Computed values

K2LaAlTe4 in C2/m
functional: MACE-MPA-0+D3(BJ) (machine-learned potential)
softest optical mode frequency at q = 0 (negative if unstable): 21.04 1/cm

La6AlSn intermetallic in P4/mmm
functional: r2SCAN
enthalpy of formation: -0.39 eV per atom